Calculated properties

According to r2SCAN, an additional atom of chlorine in PdSi (palladium monosilicide) (Pnma) (having replaced one Si by kick-out, that Si pushed off its site) (remark: not checked against measurements; a lower pair with a displaced host atom isn't counted) has a ΔEf relative to the most stable Cl site (Pd-rich limit set by E_f = 0 for a native defect) of 2.56 eV, a ΔEf relative to the most stable Cl site (Si-rich limit set by E_f = 0 for a native defect) of 1.55 eV and a formation energy relative to the most stable Cl site, at the midpoint of the chemical potential range of 1.80 eV.
According to HSE06 ΔSCF on r2SCAN geometries, a Ga atom (neighbours O at 1.82, 1.85 and 1.86 Å; H at 1.67 Å; nearest metal Zn at 2.94 Å; 1.67 Å from the defect) at an O vacancy holding one H (charge -1; as H on metal; the missing O was bonded to 1 Ga and 3 Zn; nearest metals Ga at 1.8 Å, Zn at 1.9 Å, Zn at 2.5 Å, Zn at 2.9 Å and Zn at 3.3 Å) in amorphous phase of In-Ga-Zn-O with 2:1:3 cation stoichiometry (remark: not checked against measurements; a learned potential made the glass; it may ionize in a larger cell; metals trap two of the electrons, and in HSE06 such forms are almost never as stable as charge +1; without the cell's charged background, about 0.2 eV higher per unit of positive charge) has a Ga 2p binding energy relative to the average for gallium in the defect-free film of 0.14 eV.
According to PBEsol on HSE06 geometries, the Ge_Al-Ge_Al associate in wurtzite aluminum nitride (P6₃mc) (charge +1, spin 1/2, about Cs symmetry, nucleus: Ge with 4 N at 1.94 to 2.20 Å, part of the defect and with the most spin) (remark: this charge is never the stable one; the isotropic part lacks core polarization) has a ⁷³Ge isotropic HF parameter a of -680 MHz and a uniaxial part (A∥ − A_iso)/2 of the Ge-73 hyperfine tensor of -4.97 MHz.
According to binary-encounter-Bethe (BEB) theory on Hartree-Fock orbitals with an ωB97M-V threshold, gaseous Nb(iPr)Cl4 (name: tetrachloro(isopropyl)niobium) (remark: not checked against measurements) has a total electron ionization (EI) cross-section maximum of 23.4 Å² and an E(σ_max) for electron-impact ionization of 74 eV.
According to HISS, interstitial O near the interface of amorphous ZrO2 on amorphous Al2O3 (1.5 Å into the amorphous Al2O3 from interface 1, bonded to 1 Al + 3 Zr at charge +2, bonded to 3 Al + 1 Zr at charge -2, Fermi level at the VBM of amorphous ZrO2, against O2 molecules) (remark: one site in one model; not converged with the cell's size; not checked against measurements) has a formation energy (q = -1) of 3.54 eV.
At the HSE06-D3(BJ)//r2SCAN+rVV10 level, the etch reaction PdCl2(s) + CH3OH(g) → PdCl(OCH3)(g) + HCl(g) of bulk crystalline PdCl₂ (Pnnm) (remark: only r2SCAN+rVV10 has a lab check's verdict) shows an overall energy of reaction per atom etched of 3.61 eV.
According to r2SCAN+rVV10, perovskite CaTiO₃ with 1 W substituting for Ti and 1 Ca vacancy per 8 formula units (lowest-energy config. found, stress = 0, SG P1, pseudocubic a ≤ b ≤ c) (remark: this method missed its lab check; the perovskite cell's tilts and polarity may come from its cation order; the cell is polar, so this may be a frozen ferroelectric's response) has an a-axis soft-mode frequency of 127 cm^-1, a soft-mode frequency (E ∥ b) of 87 cm^-1, a polar soft-mode frequency ωSM along c of 80 cm^-1, a proportion of the ionic dielectric response along a arising from the soft phonon of 0.17, a relative contribution of the soft mode to the lattice dielectric constant along b of 0.24 and a fraction of the c-axis ionic permittivity due to the soft mode of 0.28.
According to PBE0-D3(BJ)//ωB97X-D3(BJ), the product complex of the gas-phase ligand exchange CoCl2 + AlI3 → CoClI + AlClI2 (quartet) (remark: not checked against measurements) has a relative enthalpy ΔH at 298 K (isolated reactants taken as zero) of -181.2 kJ mol⁻¹.
According to PBEsol on HSE06 geometries, the point defect K_Ga in β-gallium oxide (C2/m) (charge -1, spin 1/2, on the Ga site with 6 O at a mean 2.00 Å, about C1 symmetry, nucleus: Ga with 4 O at 1.81 to 1.91 Å, 1.91 Å from the atom with the most spin) (remark: this charge is never the stable one; the isotropic part lacks core polarization) has an A_iso(⁶⁹Ga) of -62.2 MHz and a ⁶⁹Ga anisotropic hyperfine parameter b (A∥ = a + 2b) of 1.48 MHz.
According to DD-PBE0 on HSE06 geometries, the point defect Rh_Hf in monoclinic hafnium oxide (charge -2, spin 1/2, about C1 symmetry, nucleus: Hf with 7 O at 1.98 to 2.25 Å, 3.25 Å from the atom with the most spin) (remark: hardly checked against measurements for such a metal; the isotropic part lacks core polarization) has a ¹⁷⁷Hf Fermi contact hyperfine interaction of -3.26 MHz and an axial part (A∥ − A_iso)/2 of the ¹⁷⁷Hf hyperfine tensor of -0.18 MHz.
At the r2SCAN+rVV10 level, Sn(NMe2)4 adsorbed on bare TiN(111), ending in Ti (coverage 1.08 per nm², reacted: split into SnC6H16N3 (on Ti), C2H6N (on Ti) and 2 × H (on Ti), 1 Sn-N and 2 C-H bonds opened) (remark: the slab's magnetism is unchecked; the slab's magnetism is probably much exaggerated) shows a shortest Sn-Ti bond length between adsorbate and surface of 2.61 Å, a shortest C-Ti bond length between adsorbate and surface of 2.31 Å, a shortest N-Ti bond length between adsorbate and surface of 2.14 Å and a shortest H-Ti bond length between adsorbate and surface of 1.93 Å.
According to transition-state theory with Eckart tunneling on PBE0-D3(BJ)//ωB97X-D3(BJ), gas-phase silyl group transfer between VOCl₃ and SiHCl₃ producing VO(SiCl₃)Cl₂ and HCl (remark: not checked against measurements) has a log10 of the high-pressure-limit rate constant (cm³ molecule⁻¹ s⁻¹) at 100 °C of -36.3, a log10 of the high-pressure-limit rate constant (cm³ molecule⁻¹ s⁻¹) at 200 °C of -31.7, a log10 of the high-pressure-limit rate constant (cm³ molecule⁻¹ s⁻¹) at 300 °C of -28.7 and a log10 of the high-pressure-limit rate constant (cm³ molecule⁻¹ s⁻¹) at 400 °C of -26.5.